{"compound": "V_O plus 2 N replacing 2 neighboring O, near the a-HfO2/a-In3GaZn2O8 heterointerface", "system": "0.5 Å into the amorphous In3GaZn2O8 from interface 1", "method": "TASK", "remark": "one site in one model; the glass itself may hold the carrier; the same calculation in HSE06 missed its lab check", "(0/-2) charge transition level above the VBM of amorphous In3GaZn2O8 [eV]": 1.42}